DFT results

formula & space group & method & remark & highest Γ-point phonon frequency [cm⁻¹] \\
\hline
Hg2ZnSe2Te & I-4m2 & PET-OMat-S (machine-learned potential) & without LO-TO splitting & 176 \\